Calculated properties

A free-standing 0.81 nm diameter [2-1-10] nanowire of Os [P63/mmc] (10 atoms per repeat) was studied in PBEsol on rescaled r2SCAN geometries (remark: this method missed its lab check on elements' work functions), where its work function equals 5.10 eV. Within r²SCAN, a freestanding 0.57-nm-thick (110)-oriented thin film of CuAl2 [I4/mcm, no. 140] (5-layer slab, Al-terminated on both sides, outermost Al–Al interlayer spacing 1.35 Å before relaxation, ordered F adlayer on the top surface at 4.9 atoms/nm²) (remark: this method missed its lab check on elements' work functions) is found to have a work function Φ averaged over both faces of 4.41 eV. the clean Al(110) surface after uptake of 4.4 N atoms/nm² (in-plane supercell area: 0.90 nm2) was studied in rev-vdW-DF2//r2SCAN+rVV10 (remark: a rebuilt layer, which a real surface needn't reach; r2SCAN+rVV10 missed its lab check on level shifts), where its work function Φ equals 3.88 eV and its modification-induced work function change, ΔΦ equals -0.38 eV. Within r2SCAN+rVV10, Ru adatom on freestanding perfect graphene, biaxially stretched by 4% (adatom at its adsorption site, supercell with 72 sheet atoms) is found to have an E_vac − E_F on the atom's side of 4.15 eV.